Crystal  Space group  System  Theory  Remark  Result
BOC(CH3)(CHC(CH3)(O)) adsorbed on Ir(111)  -  -  r²SCAN+rVV10//rev-vdW-DF2  the same calculation in rev-vdW-DF2 missed its lab check; some starts fell apart, so it may be short-lived  formation energy (against BH3(g), H2O(g), CH4(g) and H2(g)) 2.01 eV
Ta(N(CH3)2)3(NH2) adsorbed on N-terminated ε-TaN(10-11)  -  -  optB88-vdW//rev-vdW-DF2  the same calculation in rev-vdW-DF2 missed its lab check  formation energy (against Ta(s), CH4(g), NH3(g) and H2(g)) -0.20 eV
gaseous FeOCl2  -  name: dichlorooxoiron  binary-encounter-Bethe (BEB) theory on Hartree-Fock orbitals with an ωB97M-V threshold  not checked against measurements; its ionization threshold is unsure; Hartree-Fock's electronic state may differ from DFT's  electron-impact ionization rate coefficient (Maxwellian electrons, kT = 2 eV) 1e-16 m³/s; electron-impact ionization rate coefficient (Maxwellian electrons, kT = 3 eV) 1.2e-15 m³/s; electron-impact ionization rate coefficient (Maxwellian electrons, kT = 5 eV) 9.7e-15 m³/s; electron-impact ionization rate coefficient (Maxwellian electrons, kT = 10 eV) 5.8e-14 m³/s
W(110) (clean surface)  -  surface W atom (bonded to 10 W, and to 2 C and Mo of the adsorbate; level with the adsorbate-free surface's top heavy atom) beside the adsorbed product of the step Mo(CO)6 → Mo(CO)5* + CO*, surface concentration Γ = 0.88 nm⁻²  r²SCAN+rVV10  the product may have lower forms  shortest bond length W-W 2.66 Å; longest bond length W-W 3.40 Å; shortest bond length W-C (to the adsorbate) 2.12 Å; longest bond length W-C (to the adsorbate) 2.20 Å; bond length W-Mo (to the adsorbate) 2.86 Å
gas-phase reaction Ti(MeCp)Cl3 → Ti(MeCp)Cl2 + Cl  -  -  PBE0-D3(BJ)  -  Ti-Cl distance to the leaving ligand in the reactant 2.219 Å; total Wiberg-Mayer bond order to the leaving ligand 0.96; relaxed force constant of the bond that breaks 211 N/m; Bader charge on the leaving ligand in the reactant -0.58 e; electronic dissociation energy to unrelaxed fragments 398 kJ/mol
isolated slab with 8 metal-atom layers built from bulk ferroelectric Pca21 ZrO$_{2}$ in the (101) orientation  -  bulk P along [001], H$_{2}$O surface density of 4 per 37 Å² on each of the two faces  r²SCAN+rVV10  not checked against measurements; it may have no barrier to the lower form; only metastable  mean bond length of O bound to 3 cations (at the polarization's positive face) 2.09 Å; mean Bader charge of O bound to 3 cations (at the polarization's positive face) -1.33 e; mean bond length of OH bound to 1 cation (at the polarization's positive face) 2.10 Å; mean Bader charge of OH bound to 1 cation (at the polarization's positive face) -0.70 e; mean bond length of OH bound to 2 cations (at the polarization's positive face) 2.16 Å; mean Bader charge of OH bound to 2 cations (at the polarization's positive face) -0.69 e
beta-Si$_{3}$N$_{4}$  P6$_{3}$/m, No. 176  B$_\text{Si}$-C$_\text{N}$, charge -1, spin 1/2, on the N site with 3 Si at a mean 1.73 Å, about Cs symmetry, nucleus: Si with 4 N at 1.71 to 1.75 Å, 4.1 Å from the atom with the most spin, mean of 2 alike  PBEsol on HSE06 geometries  -  net spin on the atom (in its Voronoi cell) 0.002 electrons
gaseous GaH(OEt)  -  name: ethoxohydridogallium  B2GP-PLYP-D3(BJ)//ωB97X-D3(BJ)  not checked against measurements  vertical ionization energy 7.93 eV; adiabatic ionization energy 6.86 eV; vertical electron affinity 0.96 eV; adiabatic electron affinity 1.46 eV; anion vertical detachment energy 1.88 eV
reaction SiC* → C* + Si* on Al-terminated θ-CuAl2(001)  -  -  r²SCAN+rVV10//rev-vdW-DF2  the same calculation in rev-vdW-DF2 missed its lab check; the saddle has no imaginary mode on a rigid slab  activation barrier from the adsorbed reactant 0.60 eV
(Ca, Ti) co-doped layered hexagonal AlN with 8.33% Ca and 8.33% Ti on the cation sites, layers held flat  -  stress-free, Al$_{40}$Ca$_{4}$Ti$_{4}$N$_{48}$ SQS supercell, one configuration  HSE06 on r²SCAN+rVV10 geometries  not checked against measurements  energy relative to the wurtzite phase 179.4 meV per formula unit
low-density amorphous InGaZnO$_{4}$ (5.53 g/cm³)  -  In atom (bonded to 6 O; 2.89 Å from the defect) at an O vacancy (charge 0; the missing O was bonded to 2 In, 1 Ga and 1 Zn; nearest metals Ga at 1.4 Å, Zn at 1.6 Å, In at 2.5 Å, In at 2.9 Å and Ga at 3.1 Å)  DFT (r2SCAN)  not checked against measurements; a learned potential made the glass; with the core hole its sign may differ  initial-state In 1s binding-energy shift (relative to its element's mean in the defect-free film) 0.08 eV; initial-state In 1s binding-energy shift (relative to the same atom without the defect) -0.10 eV
splitting of CH$_{3}$C(C)CH* into CH$_{3}$CC* and CH* on the RuAl(100) surface with aluminum as the outermost layer  -  -  rev-vdW-DF2  not checked against measurements  reaction energy (each species adsorbed separately) 0.97 eV
aqueous conversion of [NiCl3(OH)(H2O)]²⁻ (distorted trigonal bipyramidal, triplet) to [NiCl3(OH)]²⁻ (tetrahedral, triplet)  -  balanced with H2O(l)  PBE0-D3(BJ)/SMD//B3LYP-D4 with no outer waters  not checked against measurements; a species may have a lower form  standard Gibbs energy change at 25 °C -17.4 kJ/mol
GaN  -  P$_\text{N}$-F$_\text{i}$, charge 0, spin 1/2, about Cs symmetry, nucleus: Ga with 4 N at 1.96 to 2.01 Å and 1 F at 2.08 Å, 3.75 Å from the atom with the most spin, mean of 2 alike  hybrid DFT (HSE06)  this charge is never the stable one; the isotropic part lacks core polarization  isotropic ⁶⁹Ga hyperfine coupling a -11.6 MHz; axial ⁶⁹Ga hyperfine coupling b (A∥ = a + 2b) 0.47 MHz
unmodified tantalum (110)  -  ordered monolayer of the carboxylic acid C5H10O2 (R-COOH → RCOO* + ½ H2, R = butyl), surface density 4.35 molecules per nm², 1 in each cell  r²SCAN+rVV10 on rev-vdW-DF2 geometries  not checked against measurements  work function of the uncoated surface 5.01 eV
the gas-phase reaction [Ti(NH2)4]2 → 2 Ti(NH2)4  -  -  PBE0-D3(BJ)  not checked against measurements  dissociation enthalpy at 298 K 98.4 kJ/mol; reaction entropy at 298 K and 1 bar 229 J/(mol K)
gaseous SnMe3(acac)  -  name: (acetylacetonato)trimethyltin  ωB97M-V without VV10//ωB97X-D3(BJ)  -  dipole moment 1.72 D
gaseous C6H5I⁻  -  doublet, anion of: iodobenzene  ωB97X-D3(BJ)  -  Hirshfeld charge on the I atom -0.62 e; Hirshfeld charge on the C atom that bears no H -0.12 e; least positive Hirshfeld charge on one CH group -0.06 e; most positive Hirshfeld charge on one CH group -0.05 e; Hirshfeld spin population on the I atom 0.33; Hirshfeld spin population on the C atom that bears no H 0.55
Ni(CH$_{2}$CHCH$_{2}$)$_{2}$(a) → Ni(CH$_{2}$CHCH$_{2}$)(CH$_{2}$CHCH)(a) + H(a) on the Ni(111) facet  -  -  RPBE//rev-vdW-DF2  it probably has a faster way to split  activation barrier from the adsorbed reactant 0.60 eV; energy of the transition state relative to the gas-phase reactant 0.57 eV
amorphous Ta$_{2}$O$_{5}$ surface with an OH density of 4.7 nm⁻²  -  bis(2,4-dimethylpentadienyl)ruthenium adsorbed, slab cell with a surface area of 1.27 nm²  rev-vdW-DF2//r²SCAN+rVV10  not checked against measurements; one patch of a glass that a learned potential made; the slab has a lower form  molecular adsorption energy (negative if bound) -1.12 eV
Sn adatom on free-standing monolayer h-BN  -  -  hybrid DFT (HSE06)  such sites, shapes and spins missed their lab check  net spin moment (charge 0) 2 μB; distance from the Sn atom to its nearest neighbour, N (charge 0) 2.72 Å; Bader charge of the Sn atom (charge 0) 0.03 e; net spin moment (charge -1) 3 μB
OH-terminated amorphous SiO$_{2}$ (4.1 OH nm⁻²)  -  Cl atom (in BCl; bonded to B) of the adsorbed product of the step O-H* + O-BCl2* → (O)2BCl* + HCl (earlier: BCl3 binds at O-H and loses Cl as HCl), surface concentration Γ = 0.69 nm⁻²  HSE06 ΔSCF on r²SCAN+rVV10 geometries  not checked against measurements; one small patch, and a learned potential made the glass; the surface is metastable, as it has a lower form; the product may have lower forms  core-level Cl 2p3/2 binding-energy shift (relative to Cl bonded to B in gaseous BCl3) -1.07 eV
gaseous Ni(CO)2(NMe3)⁻  -  doublet, anion of: dicarbonyl(trimethylamine)nickel  ωB97X-D3(BJ)  more diffuse functions might bind the anion more; the ion is at best metastable  Hirshfeld charge on the Ni atom -0.24 e; Hirshfeld charge on each carbonyl ligand -0.40 e; Hirshfeld charge on the trimethylamine ligand 0.04 e; Hirshfeld spin population on the Ni atom 0.08; Hirshfeld spin population on each carbonyl ligand 0.41; Hirshfeld spin population on the trimethylamine ligand 0.1
pristine (111) face of Cu$_{2}$O  -  ordered monolayer of the amine C4H11N (R-NH2 → RNH2*, R = butyl), surface density 3.23 molecules per nm², 1 in each cell  r²SCAN+rVV10 on rev-vdW-DF2 geometries  not checked against measurements; a non-stoichiometric surface may be more stable; includes a rearrangement of the surface  reaction energy per molecule (from the uncoated surface and the gas, negative if favourable) -2.04 eV
one Pt atom on free-standing monolayer 1H-MoSe2 with O in place of one Se of the upper face  -  where it lands from above, in a periodic sheet of 81 atoms  r²SCAN+rVV10  -  highest filled level relative to the vacuum (on the atom's side) -5.37 eV; lowest empty level relative to the vacuum (on the atom's side) -3.98 eV
the gas-phase dissociative electron attachment e⁻ + Ir(MeCp)(C4H6) → Ir(C4H6)⁻ + MeCp  -  ligand: butadiene  B2GP-PLYP-D3(BJ)//ωB97X-D3(BJ)  not checked against measurements  thermochemical threshold energy at 0 K 4.56 eV
a-MoO$_{3}$ with 4.1 OH/nm² (Mo native oxide model)  -  MoCl5 adsorbed on a full inhibitor layer of butanethiol (bound by BuSH + OH* → C4H9S* + H2O; 4.1 per nm²), less one molecule per cell,, 10 Pa gas pressure, 1.46 nm² cell  transition-state theory on HSE06-D3(BJ)//r²SCAN+rVV10  not checked against measurements; one patch of a glass that a learned potential made; with estimated vibrations  log10 of the equilibrium fractional coverage by the intact molecule, ignoring reactions (400 °C) -5.9
MoO$_{2}$Cl$_{2}$ on the Si-terminated tetragonal MoSi$_{2}$(112) surface at an initial Cl coverage of 4.8 atoms/nm²  -  lateral cell area: 1.24 nm²  RPBE//rev-vdW-DF2  the same calculation in rev-vdW-DF2 missed its lab check on clean surfaces; the surface itself rearranges; the layer rearranges into a higher form than its reference, and a lower one may exist  adsorption energy (negative if bound) 1.21 eV
amorphous In-Ga-Zn-O (In:Ga:Zn = 4:1:1)  -  O atom (bonded to 2 In and 1 Ga; 2.92 Å from the defect) at an O vacancy holding one H (charge -1; as H on metal; the missing O was bonded to 3 In and 1 Ga; nearest metals In at 1.6 Å, In at 1.7 Å, In at 2.5 Å, In at 3.3 Å and In at 3.4 Å)  DFT (r2SCAN)  not checked against measurements; a learned potential made the glass; it may ionize in a larger cell; metals trap two of the electrons, and in HSE06 such forms are almost never as stable as charge +1; without the cell's charged background, about 0.2 eV higher per unit of positive charge; with the core hole its sign may differ  initial-state O 1s binding-energy shift (relative to its element's mean in the defect-free film) 0.20 eV; initial-state O 1s binding-energy shift (relative to the same atom without the defect) 0.10 eV
third transition state in the aqueous cleavage of the Si-O bond of Si(OH)F2-OSi(OH)3 (a cluster model of SiO2) by HF with H3O⁺  -  3 further explicit waters, etchant at 1 mol/L, its parts already together, associative path; at this point: Si-O breaks  ωB97M-V/SMD//B3LYP-D4  -  Si-O Wiberg bond order (bond to the leaving group) 0.24; intrinsic atomic orbital charge on the central Si 2.06 e; intrinsic atomic orbital charge on the leaving O -0.88 e
dissociative attachment process e + CFCl$_{3}$ → F⁻ + CCl$_{3}$ in the gas phase  -  -  ωB97M-V//ωB97X-D3(BJ)  not checked against measurements  thermochemical threshold energy at 0 K 1.20 eV
Si dangling bond (backed by three N) with added H near the interface of SiO2 on Si3N4  -  in the amorphous Si$_{3}$N$_{4}$, 6.8 Å away from interface 1  hybrid DFT (HSE06)  one site in one model; a lower structure may be missing; not checked against measurements  binding energy (positive if bound) relative to a free H atom (Fermi level at the VBM of amorphous Si3N4) 0.12 eV; binding energy (positive if bound) relative to a free H atom (Fermi level at mid-gap of amorphous Si3N4) 2.34 eV; binding energy (positive if bound) relative to a free H atom (Fermi level at the CBM of amorphous Si3N4) 2.60 eV